First-principles data

crystal  symmetry  case  method  remark  density of states within about 0.2 eV of the Fermi level [states/eV per atom]
Ti6C2N  P42/mnm  (100) surface, 5.0 Å film  HSE06  -  0.544
Ta4AuC2As  P-6m2  (11-20) surface, 4.8 Å film  r²SCAN  -  0.584
NbCo  P6_3/mmc, #194  (10-10) facet, d_slab = 12.9 Å  LDA  -  1.354
Mg5In2Sn2  -  (001) film, about 12 Å thick (on the ordered crystal's own axes), with Al for the outermost In  PBEsol  doubtful  0.379
SrIrNiZn  R3m  (11-20) surface, 8.4 Å film  HSEsol  -  0.445
ordered NiTe0.5Se1.5  R-3m, #166  freestanding sheet, 2 layers thick  r2SCAN+rVV10  -  0.446
InAl8  I4/mmm  (001) surface, 8.0 Å film  HSE06  doubtful  0.426
TiIrO4  -  film with its surfaces parallel to the (110) planes, ~9 Å slab cut parallel to {100} of the tetragonal parent structure, with Se occupying the outermost O sites  PBEsol  -  0.515